Simulation summary

compound & space group & method & lowest optical phonon frequency at Γ [1/cm] \\
\hline
Rh2O3(II)-type Fe2O3 & Pbcn & r2SCAN+U & 130 \\